Simulation summary

Task: estimate the HSE06//r2SCAN+rVV10 result for initially bare tetragonal SrTiO3(001), TiO2-ended, after adsorbing 14.9 HF per nm² (1.21 nm² cell) (remark: a rebuilt layer, which a real surface needn't reach).
Answer: shift of the vacuum level from the unmodified surface, relative to the potential deep in the slab 0.33 eV

Task: estimate the HSE06//r2SCAN+rVV10 result for Al2O3 (amorphous, initially bare) after O → S substitution at 9.9 nm⁻² (1.11 nm² cell) (remark: a rebuilt layer, which a real surface needn't reach; one patch of a glass that a learned potential made; the slab may be too thin).
Answer: shift of the vacuum level from the unmodified surface, relative to the potential deep in the slab 1.90 eV

Task: estimate the RPBE//r2SCAN+rVV10 result for Cl-passivated Ge(111) slab, one Cl per top Ge atom, with 3.2 Cl per square nanometre adsorbed on it (1.25 nm² cell) (remark: a rebuilt layer, which a real surface needn't reach; r2SCAN+rVV10 missed its lab check on level shifts).
Answer: shift of the vacuum level from the unmodified surface, relative to the potential deep in the slab 0.27 eV

Q: What does r2SCAN+rVV10 give for H-terminated 4H-SiC(0001) (one H per top Si) with 6.1 H per nm² replaced by I (0.98 nm² cell) (remark: on the hexagonally stacked one of this polytype's two terraces; this method missed its lab check on level shifts)?
A: The shift of the vacuum level from the unmodified surface, relative to the potential deep in the slab is 0.28 eV.

Q: What does rev-vdW-DF2//r2SCAN+rVV10 give for diamond(100) slab with Cl surface coverage of 11.9 atoms per square nanometre, built from the bare (2×1) surface with symmetric dimers (1.01 nm² cell) (remark: r2SCAN+rVV10 missed its lab check on level shifts; r2SCAN+rVV10's magnetism here may be an artefact)?
A: The shift of the vacuum level from the unmodified surface, relative to the potential deep in the slab is -0.19 eV.

Q: What does rev-vdW-DF2//r2SCAN+rVV10 give for InP(110) slab, initially bare, with I surface coverage of 2.7 atoms per square nanometre (1.47 nm² cell) (remark: a rebuilt layer, which a real surface needn't reach; r2SCAN+rVV10 missed its lab check on level shifts)?
A: The shift of the vacuum level from the unmodified surface, relative to the potential deep in the slab is 0.65 eV.

Q: What does RPBE//r2SCAN+rVV10 give for a rearranged form of bare monoclinic ZrO2(001), after adsorbing 8.4 HBr per nm² (1.07 nm² cell) (remark: a rebuilt layer, which a real surface needn't reach)?
A: The shift of the vacuum level from the unmodified surface, relative to the potential deep in the slab is 0.54 eV.

Q: What does rev-vdW-DF2//r2SCAN+rVV10 give for initially bare GaAs(110), after adsorbing 2.2 HBr per nm² (1.35 nm² cell) (remark: r2SCAN+rVV10 missed its lab check on level shifts)?
A: The shift of the vacuum level from the unmodified surface, relative to the potential deep in the slab is 0.62 eV.

Task: estimate the RPBE//r2SCAN+rVV10 result for reconstructed NH2-bearing α-cristobalite SiO2(101) carrying 4.9 adsorbed HF per nm² (1.63 nm² cell) (remark: the surface is metastable, as it has a lower form).
Answer: shift of the vacuum level from the unmodified surface, relative to the potential deep in the slab -0.07 eV

Q: What does r2SCAN+rVV10 give for surface-fluorinated bixbyite Y2O3(111) (3.1 × 10¹⁴ bridging F/cm²) after HF uptake of 3.1 × 10¹⁴ cm⁻² (1.94 nm² cell) (remark: a rebuilt layer, which a real surface needn't reach)?
A: The shift of the vacuum level from the unmodified surface, relative to the potential deep in the slab is -1.10 eV.